HSE predicts that Cr2ZrS4 [C2/m] (spins ferromagnetic) has a calculated band gap of 0.00 eV.